DFT results

crystal  space group  system  theory  result
KAgF2  P63/mmc, No. 194  (11-24) surface  r2SCAN  surface energy 0.34 J m⁻²
MgNiIn4Al4F30  P-1  -  r2SCAN+rVV10  formation enthalpy -3.20 eV/atom
LiZn6Mo16TcO56  P1  -  r2SCAN  ρ 3.48 g/cm^3; energy above the lowest-energy combination of other phases 79 meV/atom; energy of cohesion 5.28 eV/atom
Li5Ta6Se12  P31m, No. 157  -  r2SCAN  calculated energy band gap 0.00 eV